{"formula": "ZrCu₂Zn(110)", "sg": "Fm-3m, No. 225", "xc": "the study of adsorption in HSE06 (starting from r2SCAN's structures)", "CO adsorption energy (HSE06) [eV]": -2.449}
{"formula": "TiIr7", "sg": "Fm-3m", "case": "neutral Ti vacancy", "xc": "DFT (r2SCAN)", "total magnetic moment change ΔM upon vacancy formation [Bohr magnetons]": 0.00}
{"formula": "KAgZrS₃", "sg": "P2₁/m, No. 11", "xc": "DFT (r2SCAN)", "shear modulus [GPa]": 18, "Young modulus [GPa]": 47}
{"formula": "Ga₃SeS₃", "sg": "I-43m, No. 217", "xc": "DFT (r2SCAN)", "V/N [Å³ per atom]": 19}